{"formula": "CdI2-type SnSe2", "case": "+1% uniaxial strain along [1-100]", "xc": "rev-vdW-DF2", "lowest optical phonon at the zone centre (negative if imaginary) [cm⁻¹]": 120.8}